In4Ga4P7As (space group P1), neutral In vacancy (site 1 of 4), 32-atom cell; DFT (r2SCAN); theoretical largest energy gap near the Fermi level 0.416 eV; theoretical highest occupied to lowest unoccupied eigenvalue gap 0.000 eV
Ga₂Pd₂PtRh(110) (space group #26), 7.2 Å thick film; DFT-PBEsol; surface energy per unit area 2.0 J m⁻²
InAg₄Au (space group #65); SevenNet-0 (machine-learned potential); heat of formation -0.1 eV atom⁻¹
PdIrBaO₆ (space group #149), neutral point defect Hᵢ, calculated in a cell of 27 atoms; DFT (r2SCAN); total spin moment per cell 7.997 μB; highest spin magnetic moment among all atomic sites 1.202 μB
SnGeSeTe(112̄0) (space group #160), 6.3 Å thick film; HSE06@PBE; theoretical smallest direct gap 1.298 eV
GaAl5N5P (space group Cm), neutral N vacancy (site 4 of 5), 36-atom cell, from the pure elements; SOGGA (remark: doubtful: it includes the strain energy of another functional's geometry); ΔE_f 5.4 eV
FeLa₃C₃(001) (space group #63), 13.6 Å thick film; HSE03 (remark: doubtful); E_vac − E_F 3.0 eV
Rb2LiDyBr6 (space group P4/mmm); SOGGA11 (remark: doubtful: it includes the strain energy of another functional's geometry); heat of formation -1.5 eV atom⁻¹